| compound | space group | system | method | remark | energy difference ΔE vs. the rutile-type polymorph [meV/atom] |
|---|---|---|---|---|---|
| beta-quartz silicon(IV) oxide | - | - | RPBE | doubtful: it includes the strain energy of another functional's geometry | -211.5 |
| fluorite-type iridium(IV) oxide | - | - | DFT-LDA | doubtful: it includes the strain energy of another functional's geometry | 440.0 |
| RhO2 (rhodium(IV) oxide) | No. 141 | - | DFT-LDA | doubtful: it includes the strain energy of another functional's geometry | 257.0 |
| GeO2 | Fm-3m | - | rigid-ion Morse (force field) | - | 756.6 |
| HfO2 | P6222 | - | DFT (PBE) | - | 251.2 |
| MgH2 (magnesium dihydride) | No. 74 | starting from the Imma phase | LAK | - | 96.44 |
| fluorite titanium(IV) oxide | - | - | GFN1-xTB (tight binding) | - | 366.8 |
| SnO2 (tin(IV) oxide) | No. 154 | - | DFT-LDA | doubtful: it includes the strain energy of another functional's geometry | 506.0 |